Simulation summary

| Formula | Symmetry | experiment | Functional | Formation energy [eV/atom] |
|---|---|---|---|---|
| tetragonal As₂Cd | I4₁22, No. 98 | formation enthalpy = -4.2 kcal/mol, or -0.0607 eV/atom (298 K) | r2SCAN+rVV10 | -0.1 |